DFT results

Task: estimate the DFT (LDA) result for a neutral Ga-on-Sb antisite (site 1 of 2) in Ga8N3P3Sb2 (Pm) (32-atom cell, from the pure elements) (remark: doubtful: it includes the strain energy of another functional's geometry).
Answer: ΔEf 0.50 eV

Q: What does DFT-HSE06 give for Cl substituting for Te in Y4As3Te (P63/mmc) (1 in 6)?
A: The D(E) averaged from about 0.4 eV below to about 0.4 eV above EF is 0.247 states/eV per atom.

Task: estimate the DFT-r2SCAN result for ordered PdIn₀.₅Al₀.₅ (P4/mmm).
Answer: atomic volume 15.8 Å³/atom

Q: What does r²SCAN+rVV10 give for a neutral He interstitial in TiNi2Al5 (I4/mmm) (32-atom cell, from the pure elements)?
A: The ΔEf is 5.18 eV.

Task: estimate the r²SCAN+D3(BJ)-ATM result for an ultrathin sheet of InGeS₃.
Answer: E_vac − E_CBM 4.40 eV

Q: What does DFT-r2SCAN give for Li substituting for Ag in Pd5Au4Ag2 (P-1) (1 in 6)?
A: The lattice constant a is 4.903 Å, the unit-cell edge length b is 4.932 Å, the cell length c is 7.475 Å, the average of the 12 shortest interatomic distances from the doping site is 2.810 Å and the relative change in volume per atom is -0.712 %.

Task: estimate the DFT-PBEsol result for the point defect Zn_In in thortveitite-type indium disilicate (1 in 6).
Answer: substitutional energy 2.78 eV

Q: What does DFT-r2SCAN give for the point defect Mg_Sn in BaAg₂GaSn (P4/nmm) (12.5% Mg)?
A: The lattice constant a is 4.768 Å, the cell length c is 11.00 Å, the average of the 4 shortest interatomic distances from the doping site is 2.903 Å and the relative change in volume per atom is -0.622 %.

Task: estimate the mTASK result for the point defect Nb_Zn in zinc blende ZnSe (F4̄3m) (1 in 16).
Answer: net magnetic moment of the simulation cell (spin only) 3 μ_B and largest single-site spin moment (m_max) 2.134 μ_B

Task: estimate the DFT-HSE06 result for Ba₈Pt₃Pd₂ (C2/m).
Answer: D(E) averaged from about 0.4 eV below to about 0.4 eV above EF 0.443 states/eV per atom

Q: What does DFT-r2SCAN give for La₂PtPd₂ (001) (Immm) (4.0 Å film)?
A: The E_vac − EF is 2.39 eV.

Q: What does DFT-r2SCAN give for IrPt₃Sb₈ (0001) (R3̄) (3.7 Å film)?
A: The nearest-neighbor distance averaged over all atoms is 2.773 Å, the film thickness measured between the outermost atomic centers is 1.851 Å and the shortest interatomic contact is 2.752 Å.

Q: What does PET-OMat-S+D3(BJ) (machine-learned potential) give for Sn substituting for Al in SrAl2S4 (Cccm) (1 in 12)?
A: The substitutional energy is 2.71 eV.

Task: estimate the BEEF-vdW result for the (10-11) surface of Pd6AuIn8 (R-3) (12.5 Å film) (remark: doubtful: it includes the strain energy of another functional's geometry).
Answer: surface energy σ 0.88 J m-2

Q: What does r²SCAN+SOC give for La₃PSe₂ (010) (C2/m) (6.4 Å film) (remark: doubtful: it includes the strain energy of another functional's geometry)?
A: The surface energy σ is 1.24 J m-2.

Task: estimate the PET-OMat-S (machine-learned potential) result for Ca₅Pb₃ (101̄1) (P6₃/mcm) (10.4 Å film).
Answer: surface energy σ 0.49 J m-2

Q: What does BLYP give for a slab model of the (110) surface of Ti₃W₂Zn (about 9 Å thick, with Hf for the outermost Ti)?
A: The E_vac − EF is 3.56 eV.

Task: estimate the PET-OMat-S (machine-learned potential) result for Sb substituting for Si in Co2FeSi (Fm-3m) (1 in 8).
Answer: substitutional energy 2.10 eV

Task: estimate the DFT (LDA) result for the (11-20) surface of Cd2Zn2S3Se (R3m) (6.0 Å film).
Answer: E_vac − E_CBM 3.94 eV

Q: What does DFT-HSE06 give for the (010) surface of MgZnSe2 (Pmc21) (21.3 Å film)?
A: The surface energy σ is 0.44 J m-2.

Task: estimate the DFT (LDA) result for SrCaPtAu (110) (F4̄3m) (5.1 Å film) (remark: doubtful).
Answer: E_vac − EF 2.75 eV

Q: What does DFT-PBEsol give for MgHgGePbP4 (I-4)?
A: The arithmetic mean of the Voigt and Reuss shear moduli is 27.68 GPa, the VRH-averaged elastic modulus E is 72.43 GPa, the elastic modulus C11 is 90.82 GPa, the elastic modulus C12 is 52.30 GPa, the elastic modulus C13 is 50.93 GPa and the elastic modulus C33 is 78.73 GPa.

Task: estimate the TASK result for the point defect V_Al× in NaAlSe₂ (C2/m) (32-atom cell).
Answer: net magnetic moment of the simulation cell (spin only) 0.998 μ_B and largest single-site spin moment (m_max) 0.222 μ_B

Task: estimate the r²SCAN+rVV10 result for TaMnFeSn (110) (F4̄3m) (10.7 Å film).
Answer: largest single-site spin moment (m_max) 3.764 μ_B